{"compound": "Co substituting for Ti at the coincidence interface of C54 TiSi2(001) with Ta-terminated WC-type TaN(0001)", "system": "one solute atom per 1.38 nm², matched at 7:19 surface cells, rotated by 4.2°, TaN strained by -1.2% and -1.8%, with a the shortest axis and c the longest", "method": "PBEsol", "remark": "the same calculation in r2SCAN missed its lab check; an idealized interface, with no sites tried inside the TaN; may depend strongly on the coverage; the fracture surfaces are metastable; the conductor would break within itself first", "Rice-Wang change in work of separation per solute atom, solute on the TaN fracture surface (negative if embrittling) [eV]": 1.28}
{"compound": "amorphous InGaZnO_x (In/Ga/Zn molar ratio 2/1/3)", "system": "In atom (bonded to 6 O; 3.70 Å from the defect) at an O vacancy (charge +2; the missing O was bonded to 2 Ga and 2 Zn; nearest metals Ga at 2.1 Å, Zn at 2.2 Å, Zn at 2.4 Å, Ga at 2.4 Å and Zn at 3.2 Å)", "method": "r2SCAN", "remark": "such values missed their lab check, which had only other elements; a learned potential made the glass", "indium-115 quadrupolar coupling C_Q [MHz]": 67, "electric field gradient asymmetry parameter": 0.18}
{"compound": "diffusion of the pair of substitutional Sb and a vacancy on Si sites along the Σ11 (113)[1-10] symmetric tilt grain boundary in fluorite CoSi2", "method": "RPBE", "remark": "not checked against measurements", "segregation energy relative to the same defect in bulk CoSi2 (negative = favourable) [eV]": -2.18}
{"compound": "reaction Ti(Cp)* + H* → Ti* + CpH* on Si/Ti-terminated Ti5Si3(0001)", "method": "harmonic transition-state theory on RPBE//rev-vdW-DF2", "remark": "the program warned about an electronic state; the path's real top is probably higher; only an estimate, as no saddle converged", "log10 k_fwd (s⁻¹ per site, unit coverages) at 200 °C": -25.3, "log10 k_fwd (s⁻¹ per site, unit coverages) at 300 °C": -18.8, "log10 k_fwd (s⁻¹ per site, unit coverages) at 400 °C": -14.3, "log10 of the reverse reaction rate per site in s⁻¹ at unit coverages and 300 °C": 4.0}